Crystal  Symmetry  System  Functional  Calculated VBM–CBM gap [eV]  measured
yttrium tantalate (YTaO4)  P-4m2  on the lattice of ScTaO4  PBE  2.32  unstrained YTaO4 (phase not stated): optical gap = 5.0 eV (luminescence excitation spectrum)
TlO4Cl  F-43m  -  HSE06@PBE  6.23  -